Computed values

DFT-r2SCAN gives La substituting for Sc in Sc2Pd5Al (Pbam) (1 in 8) a substitutional energy of 1.15 eV.